Within PET-OMat-S (machine-learned potential), RbK3Se2Br12 [P-4m2] (remark: doubtful: the cell and its end members may not have kept one structure) is found to have a formation energy referenced to the Fm-3m phases of K2SeBr6 and Rb2SeBr6 of 0.268 meV/atom.